According to r2SCAN, CsIBr in No. 8 (Cm-ordered, unlike-pair fraction 25%) has an energy relative to the Cm ordering with 100% unlike pairs of 14.90 meV per atom.

According to LDA, Li<sub>2</sub>AgTaSeS<sub>3</sub> in No. 1 (remark: doubtful: it includes the strain energy of another functional's geometry) has an energy relative to the Cm ordering with 100% unlike pairs of 201.0 meV per atom.

According to N12, ZnAuAg<sub>3</sub> in No. 1 (remark: doubtful: it includes the strain energy of another functional's geometry) has an energy relative to the Cm ordering with 100% unlike pairs of 12.49 meV per atom.

According to PET-OMat-S (machine-learned potential), Ag<sub>2</sub>ZnSnS<sub>3</sub>Te in No. 8 (Cm-ordered, unlike-pair fraction 67%) has an energy relative to the Cm ordering with 100% unlike pairs of 19.93 meV per atom.

According to HISS, Si4CSn2Ge in P1 (Cm order with 33% unlike pairs) (remark: doubtful: it includes the strain energy of another functional's geometry) has an energy relative to the Cm ordering with 100% unlike pairs of 18.55 meV per atom.